Calculated properties

With PET-OMat-S (machine-learned potential), we obtain for TiNb2N3 in I4/mmm, No. 139 a stiffness matrix element C44 of 60.35 GPa, a Poisson's ratio from the Hill-averaged bulk and shear moduli of 0.327, an isotropic aggregate V_P of 7.714 km/s, a polycrystalline shear wave velocity of 3.910 km/s and an elastic-constant Debye temperature T_D of 593.4 K.
With rigid-ion Morse (force field), we obtain for Sr2TiSnO6 in P4/mmm, No. 123 (at 9 GPa) an atomic volume of 12 Å3/atom.
With PET-OMat-S (machine-learned potential), we obtain for Hg2TeS in P-4m2 (on the lattice of Cd2TeS) (remark: without LO-TO splitting) a top zone-centre optical mode of 202 cm^-1.
With GGA-PBEsol, we obtain for a sheet of Bi2InSbTe6 (biaxially strained in plane by +1%) (remark: doubtful) a VBM depth below vacuum of 5.2 eV.
With GGA-PBE, we obtain for NaMnBi in P4/nmm, No. 129 ((110) in-plane biaxial strain of -0.75%) a theoretical minimum direct band gap of 0.540 eV.
Calculations on MnWO3F2 in Cmcm, No. 63 with r²SCAN yield a largest local magnetic moment (spin contribution) of 4.580 μ_B.
With SCAN, we obtain for FeCo2PtAl8 in P4/mmm (at 4 GPa) a mean density of states in a window of roughly ±0.4 eV centred on E_F of 0.538 states/eV per atom.
Calculations on Si2SeCTe5 in P3m1, No. 156 (at 1 GPa) with rev-vdW-DF2 (remark: doubtful) yield a mean density of states in a window of roughly ±0.2 eV centred on E_F of 0.158 states/eV per atom.